reaction RuCp(CO)2* → Ru(CO)2* + (Cp)* on Ru(10-15)
functional: optB88-vdW//rev-vdW-DF2
remark: this method puts whole depositions too far uphill
reaction energy (each species adsorbed separately): -0.24 eV

dissociation of adsorbed CH3CH into adsorbed CH2CH and H on Mo(110)
functional: RPBE//rev-vdW-DF2
remark: not checked against measurements
reaction energy (each species adsorbed separately): -0.55 eV